The (010) surface of K2AgVS4 (Fddd) (6.4 Å film) was studied in HISS, where its ionization potential (IP) equals 5.62 eV. A neutral O interstitial in AuCuSi (F-43m) (24-atom cell, from the pure elements) was studied in DFT (PBEsol) (remark: doubtful), where its formation energy E_f equals -1.08 eV. Within DFT-LDA, the (100) face of AsSZr (Immm, orthorhombic) (8.9 Å thick) is found to have an electron work function of 4.44 eV. Ti3CuAl2 (P2/m) was studied in hybrid DFT (HSE06) (remark: doubtful: it includes the strain energy of another functional's geometry), where its formation energy per atom equals -0.29 eV atom⁻¹.